We ran r2SCAN+rVV10 on LiCoP<sub>2</sub>Se<sub>6</sub> (R3) and found that its density ρ is 4.64 g/cm³, its energy relative to competing phases is 13 meV/atom and its cohesive energy per atom is 3.40 eV per atom.

We ran PBEsol, at 300 K with vibrations on Zr<sub>5</sub>Sb<sub>3</sub>P (P6<sub>3</sub>/mcm) and found that its V(300 K) from PBEsol including phonons is 20.51 A^3/atom.

We ran full matrix elements in PBEsol, on HSE06's bands on WB<sub>2</sub>Se<sub>2</sub>S<sub>2</sub> (P3m1) (carriers: holes) and found that its hole mobility μ<sub>h</sub> (full matrix elements) is 620 cm²/Vs.

When KRh<sub>2</sub>B<sub>2</sub> (I4/mmm) is calculated with DFT-r2SCAN, the formation energy from the elements is -0.32 eV per atom.

When La<sub>3</sub>ONS<sub>2</sub> (C2/m) is calculated with DFT-r2SCAN, the fractional contribution of intermode tunnelling to κ<sub>ph</sub> at room temperature from the phonon Boltzmann equation in r2SCAN is 4 % and the four-phonon scattering fraction for heat-carrying modes at room temperature from the Boltzmann transport equation with r2SCAN is 7 %.

When MgCu2Si (P63/mmc) is calculated with DFT-r2SCAN, the mean atomic volume is 14.2 A^3/atom.

When HgZnI<sub>4</sub> (P2<sub>1</sub>/m) is calculated with HSE06+D3, the calculated electronic band gap is 2.49 eV.

When Sb<sub>2</sub>SeCl (R-3m) (temperature: 900, doping: 20) is calculated with DFT-r2SCAN, the electron conductivity effective mass m*<sub>c</sub> (n = 10²⁰ cm⁻³, T = 900 K) is 0.48 m_0, the complexity factor N<sub>v</sub>*K* at an electron doping level of 10²⁰ cm⁻³ and T = 900 K is 0.8, the conductivity effective mass at a hole concentration of 10²⁰ cm⁻³ and 900 K is 1.30 m_0, the p-type Fermi surface complexity factor N<sub>v</sub>*K* at 10²⁰ cm⁻³ and 900 K is 0.4 and the two-signed S(900 K) is -30 μV K⁻¹.

When CaZnNBr (Cmcm) (temperature: 300) is calculated with DFT-r2SCAN, the four-phonon scattering fraction for heat-carrying modes at room temperature from the Boltzmann transport equation with r2SCAN is 12 % and the Λ<sub>50</sub> at room temperature (phonon BTE, r2SCAN) is 34.8 nm.

We ran DFT-r2SCAN on MgHg<sub>2</sub>TeO<sub>6</sub> (R-3) and found that its density ρ is 9.00 g/cm³, its energy relative to competing phases is 18 meV/atom and its cohesive energy per atom is 3.43 eV per atom.

We ran DFT-r2SCAN on ScNb3Ru4 (P4/mmm) and found that its formation energy from the elements is -0.41 eV per atom.

When Zr<sub>5</sub>Te<sub>6</sub> (Pm) is calculated with r2SCAN+D4, the magnetic moment is 0.00 Bohr magnetons per atom.

When Y<sub>5</sub>GaAl<sub>2</sub>Si<sub>7</sub> (P-6m2) is calculated with DFT-r2SCAN, the mean atomic volume is 19.6 A^3/atom.

When potassium triborate (C2) is calculated with DFT-HSE06, the calculated electronic band gap is 7.23 eV.

We ran DFT-r2SCAN on barium calcium borate fluoride (P-62m) and found that its density ρ is 4.11 g/cm³, its energy relative to competing phases is 29 meV/atom and its cohesive energy per atom is 6.14 eV per atom.

We ran DFT-r2SCAN on CsRbAu2 (Fm-3m) and found that its magnetic moment is 0.00 Bohr magnetons per atom.